[HSE06+D3] monoclinic SOCl2 (P2_1/c, no. 14), under 2 GPa: calculated smallest direct gap = 5.030 eV
[r²SCAN] zinc-blende GaSb: calculated smallest direct gap = 0.394 eV; vs measured: band gap = 0.72 eV (sphalerite)
[HISS] tetragonal Li10SiP2Se12 (P4_2mc, no. 105), uniaxial strain ε = +1% along [100]: calculated smallest direct gap = 2.981 eV
[GGA-PBEsol] Sr3VN3 (Cmcm), on the lattice of Sr3NbN3: calculated smallest direct gap = 1.099 eV
[HSE] monoclinic Ag4SeF2 (P2_1/m, no. 11) (remark: doubtful): calculated smallest direct gap = 0.663 eV
[HSEsol] orthorhombic GaBN2 (Aem2, no. 39): calculated smallest direct gap = 4.540 eV
[GGA-PBEsol] palmierite-type Sr3V2O8: calculated smallest direct gap = 3.769 eV; vs measured: optical gap = 3.85 eV (rhombohedral, fundamental absorption boundary, optical absorption)
[HSE] Cd3ZnSe3Te (Pmm2): calculated smallest direct gap = 1.461 eV
[TPSSh] trigonal Cd3Zn5S6Te2 (P3m1, no. 156): calculated smallest direct gap = 1.049 eV
[HSE] orthorhombic Cu4MgHgSn2Se4Te4 (Amm2, no. 38): calculated smallest direct gap = 0.379 eV
[DFT-LDA] Ag3AuHg2O8 (P-1), +1% uniaxial strain along [100]: calculated smallest direct gap = 0.809 eV
[N12] Sn3Pb3S2Te4 (Pm), +1% uniaxial strain along [100] (remark: doubtful: the gap is so narrow that the bands may be crossed or inverted): calculated smallest direct gap = 0.107 eV